Computed values

We ran DFT-HSE06 on near-interface V_O, monoclinic ZrO2(001) on amorphous SiO2 (0.6 Å into the amorphous SiO2 from interface 1, at a site bonded to 1 Si + 1 Zr) (remark: one site in one model; a metastable level; this method missed its lab check) and found that its vertical charge-transition level from +2 to +1, measured from the m-ZrO2 valence-band maximum is 5.29 eV, its lattice relaxation energy following the vertical +2 → +1 transition is 0.80 eV, its vertical charge-transition level from +1 to +2, measured from the m-ZrO2 valence-band maximum is 3.35 eV, its lattice relaxation energy following the vertical +1 → +2 transition is 1.14 eV and its ΔQ between the relaxed geometries of charge states +2 and +1 is 2.6 amu^½ Å.